DFT results

Crystal  System  Theory  Mean Zr bond length inside a domain [Å]  Average bond length of Zr at the domain wall [Å]
180° domain wall of (100) orientation in ZrO₂ in its polar orthorhombic Pca2_1 structure  no reversal of the tetragonal pattern, polar layers displaced by half a cell, a strained +1.5% and b strained 0% in the plane normal to the polar axis  r2SCAN+rVV10  2.168  2.179